LiCa2Mg [#225], Ag dopant on a Li site (Ag_Li), substituted fraction x = 1/8; DFT (r2SCAN); DOS near EF (about ±0.4 eV): 0.835 states/eV per atom
ZrTa2Si6 [#21]; DFT (PBE); DOS near EF (about ±0.4 eV): 0.256 states/eV per atom
PaIr3 [#123], (001) biaxial strain, ε∥ = +2.4%; DFT (PBEsol); DOS near EF (about ±0.4 eV): 0.562 states/eV per atom
Li2CdSiGe2 [#160]; RPBE; DOS near EF (about ±0.4 eV): 0.224 states/eV per atom
B1 aluminum arsenide, Se dopant on an As site (Se_As), substituted fraction x = 1/27; DFT (PBEsol) (remark: doubtful); DOS near EF (about ±0.4 eV): 0.314 states/eV per atom
PbSiGe2 [#160]; DFT (PBEsol); DOS near EF (about ±0.4 eV): 0.186 states/eV per atom
AlB3P4 [#12]; DFT-LDA; DOS near EF (about ±0.4 eV): 0.095 states/eV per atom
fcc ruthenium metal, substitutional Co (Co_Ru), substituted fraction x = 1/27; DFT (PBEsol); DOS near EF (about ±0.4 eV): 1.099 states/eV per atom; cell spin magnetic moment: 0.005 Bohr magnetons; maximum spin magnetic moment on a single atom: 0.009 Bohr magnetons
B27 titanium monosilicide, Bi dopant on a Si site (Bi_Si), dopant: Bi, 25%; DFT-LDA; DOS near EF (about ±0.4 eV): 0.541 states/eV per atom
Ti4C3 [#166], P dopant on a C site (P_C) (6-fold site), substituted fraction x = 1/12; DFT (PBE); DOS near EF (about ±0.4 eV): 0.652 states/eV per atom
WPdSi [#62]; DFT (PBE); DOS near EF (about ±0.4 eV): 0.524 states/eV per atom
ordered Nb3Al0.5Ga0.5 [#200]; DFT (PBEsol); DOS near EF (about ±0.4 eV): 1.235 states/eV per atom
TiNbRu2 [#225], neutral antisite Ti on the Ru sublattice (Ti_Ru), 32-atom supercell; DFT (PBEsol); DOS near EF (about ±0.4 eV): 0.766 states/eV per atom
TaNbS4, sheet; DFT (PBEsol) (remark: doubtful); DOS near EF (about ±0.4 eV): 0.617 states/eV per atom
hcp Al [P63/mmc], neutral N interstitial, under -2.4% of biaxial strain in the (0001) plane, 36-atom cell; DFT (PBE); DOS near EF (about ±0.4 eV): 0.394 states/eV per atom
HfZrTi2N4 [Pmmm], neutral Hf vacancy, 32-atom cell; DFT (PBEsol); DOS near EF (about ±0.4 eV): 0.386 states/eV per atom